Computed values

Compound  Symmetry  Case  Theory  Remark  Result
CrNi2(0 0 1) surface  I4/mmm, no. 139  slab thickness = 16.0 Å  PBEsol  -  average DOS within approximately ±0.2 eV of the Fermi level 1.187 states/eV per atom
ordered ZnSe0.5Te0.5(1 1 0) surface  I-42d, no. 122  slab thickness = 18.6 Å  PBEsol  -  ionization potential (IP) 5.38 eV
CoSbS3  C2/m, no. 12  2D form, 1 monolayer  HSE06  -  electron affinity χ 5.18 eV
LaY3As4  Cmmm  neutral La-on-Y antisite (site 1 of 2), 32-atom cell, from the pure elements  HSE06  doubtful: it includes the strain energy of another functional's geometry  E_f 0.29 eV
chalcopyrite zinc tin diarsenide  I-42d, no. 122  Ge substituting for As, 1 of 16 replaced  HSE06  doubtful: it includes the strain energy of another functional's geometry  substitutional energy 1.44 eV
Sc3Zr2Co2(0 0 1) surface  C2/m, no. 12  slab thickness = 14.9 Å  HSE06  -  theoretical energy gap 0.00 eV
Ag3SiTe4  Pmn21, no. 31  neutral Te vacancy (site 2 of 3), 32-atom host supercell, chemical potentials taken from the elemental phases  r²SCAN  -  E_f 1.35 eV
HfNb2CN2  I4mm  (110) surface, 6.7 Å film  rev-vdW-DF2  -  average DOS within approximately ±0.2 eV of the Fermi level 0.376 states/eV per atom